DFT results

near-interface oxygen vacancy in a-Al2O3/a-SiO2, at a depth of 0.5 Å in amorphous SiO2 from interface 1
functional: HISS
remark: one site in one model; a metastable level in HSE06; a lower state of another sort isn't counted; the same calculation in HSE06 missed its lab check
+2/+1 CTL referenced to the VBM of amorphous Al2O3: 3.39 eV